Q: What does DFT (r2SCAN) give for Nb4C3N (P-6m2)?
A: The density of states within about 0.4 eV of the Fermi level is 0.616 states/eV per atom.

Q: What does TPSS give for a Pb-on-Bi substitution (PbBi) in Laves phase CsBi2 (1 of 16 replaced) (remark: doubtful)?
A: The density of states within about 0.4 eV of the Fermi level is 0.367 states/eV per atom.

Q: What does DFT-PBE give for a neutral Si vacancy (4-fold site) in LaIrSi3 (I4mm) (25-atom cell)?
A: The density of states within about 0.4 eV of the Fermi level is 0.357 states/eV per atom.

Q: What does DFT (r2SCAN) give for a neutral In-on-P antisite in rock-salt InP (Fm-3m) (32-atom cell)?
A: The density of states within about 0.4 eV of the Fermi level is 0.330 states/eV per atom.